Pt6AuSb (platinum gold antimonide) (Fm-3m)
functional: PBEsol
bulk modulus B: 239 GPa

Pb2AlNbO6 (Fm-3m)
functional: PBEsol
theoretical smallest direct gap: 2.609 eV

D022 WNi3
functional: r2SCAN
volume per atom: 11.6 Å3/atom

K3RbCl4 (Cmmm)
functional: LDA
theoretical smallest direct gap: 4.654 eV

InAl2PSb2 (P3m1)
functional: r2SCAN
E_form: -0.26 eV per atom

ScGaAl2N4 (P3m1), at 6 GPa
functional: MS2
theoretical energy band gap: 3.16 eV

La3In2 intermetallic (Immm), under biaxial strain of -2.4% in the (010) plane
functional: PET-OMAD-S (machine-learned potential)
volume per atom: 29.4 Å3/atom

Ba2PbSnSe3S (Pm), +2% axial strain along [001] at fixed cross-section
functional: PET-OMat-S (machine-learned potential)
lowest zone-center optical phonon frequency (negative if imaginary): 24.46 cm-1

AuCuAl intermetallic (P3m1)
functional: HSE06
E_form: -0.22 eV per atom

BaCa3Ir2Ag2N2 (Fmmm)
functional: r2SCAN
density of electronic states g(E) within roughly 0.4 eV on either side of the Fermi level: 0.367 states/eV per atom
max. Γ phonon freq. (computed cell): 874.9 cm-1
alloy formation enthalpy from the P4/mmm parent compounds Ba2IrAgN and Ca2IrAgN: 51.88 meV atom⁻¹

PdRuF6 (R-3), +1% biaxial strain in the (0001) plane, other dimensions held
functional: HSE06
net spin moment: 0.50 μ_B/atom

In2GaAsP2 (I-4m2)
functional: PET-MAD-S 1.6 (machine-learned potential)
volume per atom: 24.6 Å3/atom

LaAu5F8 (I-4m2)
functional: r2SCAN+rVV10+SOC
remark: doubtful: it includes the strain energy of another functional's geometry
E_form: -1.58 eV per atom

HgGa4Bi4Se (mercury gallium bismuth selenide) (R3m)
functional: PET-MAD-S 1.6 (machine-learned potential)
bulk modulus B: 43 GPa

CoNi2Ga3 intermetallic (P4/mmm), at 8 gigapascals
functional: LDA
theoretical energy band gap: 0.00 eV

Cs4Mg2Pb2As3P (Fmm2)
functional: r2SCAN
E_form: -0.50 eV per atom

SrZrNi2 (P4/mmm)
functional: HSE06
volume per atom: 19.8 Å3/atom

Pb4SnS3Te2 (Imm2)
functional: HSE06
remark: doubtful: the cells may differ in a second way, such as a distortion that only some of them made, so their differences needn't come from the stated change
theoretical energy band gap: 0.65 eV

ordered Si0.5Ge0.5 (C2/m)
functional: r2SCAN
theoretical smallest direct gap: 1.095 eV

Li6Ag2B (Fm-3m)
functional: rev-vdW-DF2
density of electronic states g(E) within roughly 0.2 eV on either side of the Fermi level: 0.415 states/eV per atom

Al4P2AsSb (Pmm2)
functional: SCAN
conduction-band effective mass: 0.27 m_e

CsLaTl2I6 (cesium lanthanum thallium iodide) (R3)
functional: HSE06
theoretical smallest direct gap: 4.003 eV

HfAuGa intermetallic (F-43m), under biaxial strain of +3% in the (001) plane
functional: PBEsol0
theoretical energy band gap: 1.19 eV

chalcopyrite cadmium germanium arsenide, +3% strain applied along the [110] axis
functional: MACE-MPA-0+D3(BJ) (machine-learned potential)
lowest zone-center optical phonon frequency (negative if imaginary): 32.66 cm-1

Nb4Mo3Ir intermetallic (Pmmm)
functional: PBEsol
bulk modulus B: 244 GPa

CaPbTi2O6 (calcium lead titanium oxide) (Amm2)
functional: PBEsol
Voigt–Reuss–Hill shear modulus: 44.16 GPa
E_Hill: 112.0 GPa
Hill-averaged Poisson ratio: 0.268
aggregate compressional wave velocity VP: 4.869 km/s
vt (polycrystal): 2.740 km/s

Ta3ZrW2 intermetallic (P4/mmm), at the lattice parameters of Ta3NbW2
functional: r2SCAN
average nearest-neighbor distance ⟨dNN⟩: 2.772 Å
⟨d⟩ from the Zr site to its 8 NNs: 2.943 Å

GaIn2BP4 (Pm)
functional: r2SCAN
volume per atom: 20.2 Å3/atom

BeCd2ZnS4 (R3m), +2.4% uniaxial strain along [11-20]
functional: PET-OMAD-S+D3(BJ) (machine-learned potential)
strain energy: 2.112 meV atom⁻¹
σ (uniaxial, tension positive): 1.421 GPa

LaBiO2I2 (P4mm)
functional: HSE06+D3(BJ)
remark: without LO-TO splitting
highest-frequency Γ mode without LO–TO splitting: 465 cm-1

ordered CaSe0.8Te0.2 (I4/m), under biaxial strain of -2% in the (001) plane
functional: r2SCAN+D3(BJ)-ATM
strain energy: 9.384 meV atom⁻¹
average in-plane stress (tensile positive): -2.938 GPa

SrBiAsO6 (P312), under biaxial strain of -1.2% in the (0001) plane
functional: BLYP
volume per atom: 15.2 Å3/atom